{"formula": "H-decorated O vacancy near the interface of amorphous Al₂O₃ on amorphous InGa₃Zn₂O₈", "case": "1.1 Å from interface 1 on the amorphous InGa₃Zn₂O₈ side", "xc": "HISS", "remark": "one site in one model; one charge is only metastable; the glass itself may hold the carrier; the passivant doesn't stay bonded at the defect; includes a wider rearrangement of the stack; an unsure charge correction; the same calculation in HSE06 missed its lab check", "transition level above valence band of amorphous InGa3Zn2O8 (+3/+2) [eV]": 4.77, "transition level above valence band of amorphous InGa3Zn2O8 (+3/+1) [eV]": 3.91}